Computed values

* CdMg$_2$S$_2$Se in R3m, rhombohedral: DFT-PBEsol θ$_D$ from elastic constants 253.0 K
* BaAuGa$_2$ in Cmcm, orthorhombic: hybrid DFT (HSE06) θ$_D$ from elastic constants 191.6 K
* PbSnMgTe3 in C2/m, C2 order with 57% unlike pairs: MACE-MPA-0 (machine-learned potential) θ$_D$ from elastic constants 189.7 K
* PbMg$_3$SrN$_4$ in Cm, no. 8: DFT-PBEsol θ$_D$ from elastic constants 335.4 K
* HfIrAu in Cmcm, orthorhombic: DFT-PBEsol θ$_D$ from elastic constants 246.2 K
* Ba$_3$Ga$_2$Ge$_2$ in Immm, orthorhombic, on the lattice of Ba3Al2Ge2: DFT-PBEsol θ$_D$ from elastic constants 212.5 K
* Pt$_3$In in I4/mmm, tetragonal: SOGGA θ$_D$ from elastic constants 245.8 K; vs measured: Pt3In (Cu3Au type, Pm-3m): Debye temperature = 272 K (calorimetric, extrapolated to 0 K)
* HgAt$_2$ in I$\bar{4}$2d, tetragonal: hybrid DFT (HSE06) θ$_D$ from elastic constants 60.82 K